{"compound": "WSSe", "space_group": "P3m1", "system": "P3m1 order with 20% unlike pairs", "method": "HSE06+D3", "total energy with respect to the P3m1 configuration with 13% unlike-atom pairs [meV per atom]": -1.457}